Computed values

Co₂PtPd (Pmmm) was studied in SevenNet-0 (machine-learned potential), where its lowest optical phonon at the zone centre (negative if imaginary) equals 64.54 cm⁻¹.
Mn3S2Se (Immm) was studied in PET-OMat-S (machine-learned potential), where its lowest optical phonon at the zone centre (negative if imaginary) equals 98.08 cm⁻¹.
Within Stillinger-Weber (force field), ordered ZnSe₀.₅Te₀.₅ (P3m1) is found to have a lowest optical phonon at the zone centre (negative if imaginary) of 76.21 cm⁻¹.
ZrNiSi₂ (Pmn2₁) was studied in SevenNet-0 (machine-learned potential), where its lowest optical phonon at the zone centre (negative if imaginary) equals 104.8 cm⁻¹.
Within SevenNet-l3i5 (machine-learned potential), Fe₂CoNi (Pmmm) is found to have a lowest optical phonon at the zone centre (negative if imaginary) of 90.04 cm⁻¹.
Within PBEsol, AuCuSn₈ (C222) is found to have a lowest optical phonon at the zone centre (negative if imaginary) of 33.37 cm⁻¹.
Within PBE+D3(BJ), ordered W₀.₅Mo₀.₅O₂ (Cm) is found to have a lowest optical phonon at the zone centre (negative if imaginary) of 192.3 cm⁻¹.
CoCuAl (F4̄3m) was studied in PBEsol, where its lowest optical phonon at the zone centre (negative if imaginary) equals 208.6 cm⁻¹.
Within MACE-MPA-0 (machine-learned potential), CaEu (P6̄m2) is found to have a lowest optical phonon at the zone centre (negative if imaginary) of 59.25 cm⁻¹.
In₂Ga₂AlAs₅ (R3m) was studied in SevenNet-l3i5 (machine-learned potential), where its lowest optical phonon at the zone centre (negative if imaginary) equals 36.21 cm⁻¹.
Within PET-OMat-S (machine-learned potential), ordered PbS₀.₈Se₀.₂ (R3̄m) is found to have a lowest optical phonon at the zone centre (negative if imaginary) of 27.50 cm⁻¹.
Within PBE, Al2NP (P3m1) is found to have a lowest optical phonon at the zone centre (negative if imaginary) of 147.5 cm⁻¹.
Within PET-OMAD-S (machine-learned potential), ordered PtGe₀.₅Si₀.₅ (P2₁/c) is found to have a lowest optical phonon at the zone centre (negative if imaginary) of 11.47 cm⁻¹.
Within EAM (force field), CoNiCu₂ (Pmmm) is found to have a lowest optical phonon at the zone centre (negative if imaginary) of 123.5 cm⁻¹.
lanthanum lutetium oxide (P3m1) was studied in MACE-MPA-0 (machine-learned potential), where its lowest optical phonon at the zone centre (negative if imaginary) equals 81.33 cm⁻¹.
Within MACE-MPA-0 (machine-learned potential), Co9Cu (Amm2) is found to have a lowest optical phonon at the zone centre (negative if imaginary) of 133.6 cm⁻¹.
MgCdZn2O4 (P3m1) was studied in SevenNet-l3i5 (machine-learned potential), where its lowest optical phonon at the zone centre (negative if imaginary) equals 50.44 cm⁻¹.
Within PBE, ordered In₀.₈Al₀.₂As (R3m) is found to have a lowest optical phonon at the zone centre (negative if imaginary) of 31.88 cm⁻¹.
Within MACE-MPA-0 (machine-learned potential), CsRbH2 (R-3m) is found to have a lowest optical phonon at the zone centre (negative if imaginary) of 44.78 cm⁻¹.
ordered In₀.₈Al₀.₂P (I4̄) was studied in PBE, where its lowest optical phonon at the zone centre (negative if imaginary) equals 75.27 cm⁻¹.
YSc2AlN4 (R3m) was studied in LDA, where its lowest optical phonon at the zone centre (negative if imaginary) equals 125.5 cm⁻¹.
TiNiSi (F-43m) was studied in PET-OMat-S (machine-learned potential), where its lowest optical phonon at the zone centre (negative if imaginary) equals 292.8 cm⁻¹.
Within PBEsol, GaAlPSb (P3m1) is found to have a lowest optical phonon at the zone centre (negative if imaginary) of 51.17 cm⁻¹.
TiNi₂AuZn₂ (P4mm) was studied in PBE, where its lowest optical phonon at the zone centre (negative if imaginary) equals 68.75 cm⁻¹.